Computed values

EuPt [Cmcm] by PET-OMat-S (machine-learned potential) => arithmetic mean of the Voigt and Reuss shear moduli 26.52 GPa, Young's modulus E in the Hill approximation 70.17 GPa, ν_VRH 0.323, isotropic aggregate VP 2.951 km/s, isotropic aggregate VS 1.508 km/s, θD^el 172.7 K
Cd₂CuHgTe₄ [Pmm2] by MACE-MPA-0 (machine-learned potential) => arithmetic mean of the Voigt and Reuss shear moduli 12.24 GPa, Young's modulus E in the Hill approximation 33.16 GPa, ω_max(Γ) of the simulation cell 141.8 cm⁻¹, ν_VRH 0.355, isotropic aggregate VP 2.991 km/s, isotropic aggregate VS 1.419 km/s
Al₃Mo₂Cu [P4/mmm] by PET-OMat-S (machine-learned potential) => arithmetic mean of the Voigt and Reuss shear moduli 50.81 GPa, Young's modulus E in the Hill approximation 135.2 GPa, single-crystal elastic constant C11 166.9 GPa, single-crystal elastic constant C12 119.9 GPa, single-crystal elastic constant C13 99.41 GPa, single-crystal elastic constant C33 235.0 GPa
CsLi3Ta4O12 [Im-3] by SevenNet-l3i5 (machine-learned potential) => arithmetic mean of the Voigt and Reuss shear moduli 96.80 GPa, Young's modulus E in the Hill approximation 226.3 GPa, single-crystal elastic constant C11 312.6 GPa, single-crystal elastic constant C12 14.41 GPa, single-crystal elastic constant C44 71.98 GPa, ν_VRH 0.169
Ga₂Al₂PSb₃ [C2], in the Ga₂Al₂AsSb₃ lattice by MACE-MPA-0 (machine-learned potential) => arithmetic mean of the Voigt and Reuss shear moduli 28.13 GPa, Young's modulus E in the Hill approximation 70.11 GPa, ν_VRH 0.246, isotropic aggregate VP 4.383 km/s, isotropic aggregate VS 2.543 km/s, θD^el 276.2 K
Tl₂MnSnTe₄ [I4̄2m] by PBEsol => arithmetic mean of the Voigt and Reuss shear moduli 14.03 GPa, Young's modulus E in the Hill approximation 35.88 GPa, largest atomic spin magnetic moment 4.206 μB, ν_VRH 0.279, isotropic aggregate VP 2.474 km/s, isotropic aggregate VS 1.371 km/s
Cu₇Sb [Fm3̄m] by SevenNet-0 (machine-learned potential) => arithmetic mean of the Voigt and Reuss shear moduli 30.77 GPa, Young's modulus E in the Hill approximation 85.14 GPa, single-crystal elastic constant C11 146.6 GPa, single-crystal elastic constant C12 109.5 GPa, single-crystal elastic constant C44 43.22 GPa, ν_VRH 0.384
RbCuGeF₆ [P312] by PET-MAD-S 1.6 (machine-learned potential) => arithmetic mean of the Voigt and Reuss shear moduli 5.70 GPa, Young's modulus E in the Hill approximation 16.15 GPa, single-crystal elastic constant C11 50.60 GPa, single-crystal elastic constant C12 41.76 GPa, single-crystal elastic constant C13 20.73 GPa, single-crystal elastic constant C33 36.15 GPa
BaIn2SnO6 [R-3] by PBEsol => arithmetic mean of the Voigt and Reuss shear moduli 42.24 GPa, Young's modulus E in the Hill approximation 109.5 GPa, single-crystal elastic constant C11 206.8 GPa, single-crystal elastic constant C12 77.31 GPa, single-crystal elastic constant C13 38.59 GPa
KMgAsO4 [I-4] by SevenNet-0 (machine-learned potential) => arithmetic mean of the Voigt and Reuss shear moduli 14.64 GPa, Young's modulus E in the Hill approximation 38.98 GPa, single-crystal elastic constant C11 68.62 GPa, single-crystal elastic constant C12 22.65 GPa, single-crystal elastic constant C13 29.62 GPa, single-crystal elastic constant C33 48.46 GPa
CrPt₄Zn [P4/mmm] by HSE06 (remark: not the ground state; doubtful) => arithmetic mean of the Voigt and Reuss shear moduli 85.36 GPa, Young's modulus E in the Hill approximation 226.2 GPa, single-crystal elastic constant C11 399.1 GPa, single-crystal elastic constant C12 91.62 GPa, single-crystal elastic constant C13 163.1 GPa, single-crystal elastic constant C33 302.6 GPa
SrLiP [P63/mmc], on the lattice of SrLiAs by r2SCAN => arithmetic mean of the Voigt and Reuss shear moduli 32.80 GPa, Young's modulus E in the Hill approximation 75.29 GPa, single-crystal elastic constant C11 85.55 GPa, single-crystal elastic constant C12 15.06 GPa, single-crystal elastic constant C13 14.32 GPa
Ca₅BiPO₂ [Cm] by MACE-MPA-0 (machine-learned potential) => arithmetic mean of the Voigt and Reuss shear moduli 24.86 GPa, Young's modulus E in the Hill approximation 63.66 GPa, ν_VRH 0.280, isotropic aggregate VP 4.665 km/s, isotropic aggregate VS 2.578 km/s, θD^el 299.4 K
Mg₄ZrScFe₂Rh₈ [I4/mmm] by PET-OMat-S (machine-learned potential) => arithmetic mean of the Voigt and Reuss shear moduli 66.14 GPa, Young's modulus E in the Hill approximation 172.2 GPa, single-crystal elastic constant C11 215.2 GPa, single-crystal elastic constant C12 106.7 GPa, single-crystal elastic constant C13 109.6 GPa, single-crystal elastic constant C33 219.6 GPa
CdHgZn₃Te₅ [R3m] by MACE-MPA-0 (machine-learned potential) => arithmetic mean of the Voigt and Reuss shear moduli 16.15 GPa, Young's modulus E in the Hill approximation 42.71 GPa, single-crystal elastic constant C11 65.06 GPa, single-crystal elastic constant C12 29.00 GPa, single-crystal elastic constant C13 24.38 GPa, single-crystal elastic constant C33 75.52 GPa
Ba₂AuAg₃Ge₄ [P4̄m2] by PET-OMAD-S (machine-learned potential) => arithmetic mean of the Voigt and Reuss shear moduli 23.53 GPa, Young's modulus E in the Hill approximation 63.04 GPa, single-crystal elastic constant C11 106.5 GPa, single-crystal elastic constant C12 34.33 GPa, single-crystal elastic constant C13 53.20 GPa, single-crystal elastic constant C33 96.21 GPa
Li₃AgSc₄Se₈ [P3̄m1] by PET-OMAD-S (machine-learned potential) => arithmetic mean of the Voigt and Reuss shear moduli 27.91 GPa, Young's modulus E in the Hill approximation 70.95 GPa, single-crystal elastic constant C11 105.2 GPa, single-crystal elastic constant C12 37.00 GPa, single-crystal elastic constant C13 25.95 GPa, single-crystal elastic constant C33 82.30 GPa
ZrCo₃Al₂ [P4/mmm] by MACE-MPA-0 (machine-learned potential) => arithmetic mean of the Voigt and Reuss shear moduli 77.03 GPa, Young's modulus E in the Hill approximation 199.9 GPa, single-crystal elastic constant C11 254.3 GPa, single-crystal elastic constant C12 110.9 GPa, single-crystal elastic constant C13 122.7 GPa, single-crystal elastic constant C33 259.6 GPa
NiPtSi₂ [Pmc2₁], in the IrPtSi₂ lattice by SevenNet-l3i5 (machine-learned potential) => arithmetic mean of the Voigt and Reuss shear moduli 37.62 GPa, Young's modulus E in the Hill approximation 101.7 GPa, ν_VRH 0.351, isotropic aggregate VP 4.372 km/s, isotropic aggregate VS 2.094 km/s, θD^el 284.3 K
Ba3GaO [Pm-3m] by MACE-MPA-0 (machine-learned potential) => arithmetic mean of the Voigt and Reuss shear moduli 17.12 GPa, Young's modulus E in the Hill approximation 43.34 GPa, single-crystal elastic constant C11 54.39 GPa, single-crystal elastic constant C12 19.05 GPa, single-crystal elastic constant C44 16.76 GPa, ν_VRH 0.266
Cd₂HgZn₂Te₅ [I4̄m2], in the Mg₂HgZn₂Te₅ lattice by PET-MAD-S 1.6+D3(BJ) (machine-learned potential) => arithmetic mean of the Voigt and Reuss shear moduli 16.57 GPa, Young's modulus E in the Hill approximation 44.56 GPa, single-crystal elastic constant C11 73.93 GPa, single-crystal elastic constant C12 26.76 GPa, single-crystal elastic constant C13 41.38 GPa, single-crystal elastic constant C33 63.08 GPa
SrPdFeSb₂ [F222] by PET-OMat-S (machine-learned potential) => arithmetic mean of the Voigt and Reuss shear moduli 23.54 GPa, Young's modulus E in the Hill approximation 60.64 GPa, ω_max(Γ) of the simulation cell 190.6 cm⁻¹, ν_VRH 0.288, isotropic aggregate VP 3.368 km/s, isotropic aggregate VS 1.839 km/s
CdAlSbTe [R3m] by r2SCAN => arithmetic mean of the Voigt and Reuss shear moduli 22.44 GPa, Young's modulus E in the Hill approximation 58.18 GPa, single-crystal elastic constant C11 80.25 GPa, single-crystal elastic constant C12 31.16 GPa, single-crystal elastic constant C13 28.30 GPa
SnGe3C6 [I-4m2] by GFN1-xTB (tight binding) => arithmetic mean of the Voigt and Reuss shear moduli 114.6 GPa, Young's modulus E in the Hill approximation 287.0 GPa, single-crystal elastic constant C11 366.7 GPa, single-crystal elastic constant C12 69.73 GPa, single-crystal elastic constant C13 133.7 GPa
Mn₄AgAl₅ [P4/mmm] by PET-OMat-S (machine-learned potential) => arithmetic mean of the Voigt and Reuss shear moduli 61.64 GPa, Young's modulus E in the Hill approximation 159.1 GPa, single-crystal elastic constant C11 270.4 GPa, single-crystal elastic constant C12 48.90 GPa, single-crystal elastic constant C13 101.0 GPa, single-crystal elastic constant C33 133.9 GPa
Mg3ZnSe2Te2 [R3m] by PET-OMat-S (machine-learned potential) => arithmetic mean of the Voigt and Reuss shear moduli 15.54 GPa, Young's modulus E in the Hill approximation 41.32 GPa, single-crystal elastic constant C11 65.70 GPa, single-crystal elastic constant C12 30.39 GPa, single-crystal elastic constant C13 25.67 GPa, single-crystal elastic constant C33 69.46 GPa
CuScTe2 [Pm], on the lattice of CuAlTe2 by rev-vdW-DF2 => arithmetic mean of the Voigt and Reuss shear moduli 18.18 GPa, Young's modulus E in the Hill approximation 46.73 GPa, ν_VRH 0.285
FeTeSe [P2/m] by PET-OMat-S (machine-learned potential) => arithmetic mean of the Voigt and Reuss shear moduli 69.51 GPa, Young's modulus E in the Hill approximation 171.5 GPa, ν_VRH 0.234, isotropic aggregate VP 5.118 km/s, isotropic aggregate VS 3.017 km/s, θD^el 372.9 K
FrK₂Ag₃Sb₂ [R3̄m], in the FrRb₂Ag₃Sb₂ lattice by r2SCAN => arithmetic mean of the Voigt and Reuss shear moduli 8.99 GPa, Young's modulus E in the Hill approximation 22.52 GPa, single-crystal elastic constant C11 24.73 GPa, single-crystal elastic constant C12 7.88 GPa, single-crystal elastic constant C13 11.36 GPa
Ca3Cu2O5 [Immm] by SevenNet-l3i5 (machine-learned potential) => arithmetic mean of the Voigt and Reuss shear moduli 58.45 GPa, Young's modulus E in the Hill approximation 149.0 GPa, ν_VRH 0.275, isotropic aggregate VP 6.579 km/s, isotropic aggregate VS 3.667 km/s, θD^el 523.7 K
Nb₂WGe₂ [P4/mbm] by PET-OMat-S (machine-learned potential) => arithmetic mean of the Voigt and Reuss shear moduli 82.56 GPa, Young's modulus E in the Hill approximation 215.8 GPa, single-crystal elastic constant C11 285.7 GPa, single-crystal elastic constant C12 161.3 GPa, single-crystal elastic constant C13 138.4 GPa, single-crystal elastic constant C33 241.9 GPa
Lu3ZnN [P4/mmm] by SevenNet-0 (machine-learned potential) => arithmetic mean of the Voigt and Reuss shear moduli 28.25 GPa, Young's modulus E in the Hill approximation 76.17 GPa, single-crystal elastic constant C11 124.8 GPa, single-crystal elastic constant C12 62.36 GPa, single-crystal elastic constant C13 65.33 GPa, single-crystal elastic constant C33 116.6 GPa